First-principles data

Task: estimate the r2SCAN + T-matrix and Boltzmann transport result for the Gd_C defect in diamond (C) (charge state q = 0, spin S = 1/2, defect density 1×10²⁰ cm⁻³, relaxation time approximation at 300 K) (remark: this method missed its lab check; leaves out scattering by the defect's spin or reorientation; the force constants are rough; its structure depends on the supercell's size).
Answer: phonon frequency at 50% thermal conductivity accumulation 14 THz and phonon mean free path at 50% cumulative thermal conductivity 78 nm

Task: estimate the PBEsol (partly with r2SCAN force constants) + T-matrix and Boltzmann transport result for the Cr_C defect in 4H-SiC (4H, C_k site, neutral charge state, 2 unpaired e⁻, Cr displaced off the lattice site (interstitial adjacent to a vacancy), N_d = 1×10²⁰ cm⁻³, 300 K, single-mode relaxation-time approximation) (remark: the same calculation in r2SCAN missed its lab check; leaves out scattering by the defect's spin or reorientation; from a small supercell, whose images affect the defect strongly).
Answer: phonon frequency at 50% thermal conductivity accumulation 2.3 THz and phonon mean free path at 50% cumulative thermal conductivity 1900 nm

Q: What does HSE06 (partly with r2SCAN force constants) + T-matrix and Boltzmann transport give for the Hf_Ga defect in GaAs (charge state q = 0, spin S = 1/2, defect density 1×10²⁰ cm⁻³, relaxation time approximation at 300 K) (remark: the same calculation in r2SCAN missed its lab check; leaves out scattering by the defect's spin or reorientation; from a small supercell, whose images affect the defect strongly; the force constants are rough)?
A: The phonon frequency at 50% thermal conductivity accumulation is 1.9 THz and the phonon mean free path at 50% cumulative thermal conductivity is 92 nm.

Task: estimate the r2SCAN + T-matrix and Boltzmann transport result for the Coᵢ defect in cubic BP (300 K, defect conc. 1E20/cm3, q = +1, 2 unpaired e⁻, relaxation-time approx., excl. free-carrier scattering) (remark: this method missed its lab check on dopants that give free carriers; leaves out scattering by the defect's spin or reorientation).
Answer: phonon frequency at 50% thermal conductivity accumulation 3.6 THz and phonon mean free path at 50% cumulative thermal conductivity 410 nm